ZnIn<sub>2</sub>GeN<sub>4</sub> in No. 111 by r²SCAN+rVV10 → density ρ 6.64 g/cc, cohesion energy 3.98 eV atom⁻¹